First-principles data

amorphous HfO2 with 6.7 OH per nm², reaction [C5H13O2Si]* + Ru(tmm)(CO)3 → [C5H13O2Si]Ru(tmm)(CO)2* + CO (Ru(tmm)(CO)3 = tricarbonyl(trimethylenemethane)ruthenium) at a full inhibitor layer of trimethoxy(propyl)silane (bound by Si(nPr)(OMe)3 + H* → SiC5H13O2* + CH4O; 2.5 per nm²), less one molecule per cell,, 1.19 nm² cell | ωB97M-V//r2SCAN+rVV10 (remark: not checked against measurements; an unconfirmed saddle; one patch of a glass that a learned potential made) | transition-state energy (relative to the separated reactants): 0.94 eV | activation barrier (from the adsorbed state): 1.67 eV
bare W(110), reaction Mo(NtBu)2(NMe2)2 → Mo(NtBu)(NMe2)2* + NtBu* (Mo(NtBu)2(NMe2)2 = bis(tert-butylimido)bis(dimethylamido)molybdenum) at a full inhibitor layer of acetylacetone (enol) (bound by Hacac → C5H7O2* + ½ H2; 2.7 per nm²), 1.48 nm² cell | r2SCAN+rVV10 (remark: not checked against measurements; from a constrained structure, not a true saddle) | transition-state energy (relative to the separated reactants): 7.71 eV | activation barrier (from the adsorbed state): 8.61 eV | shift of the transition-state energy by the inhibitor (inhibited less uninhibited surface, each at its best site): 12.89 eV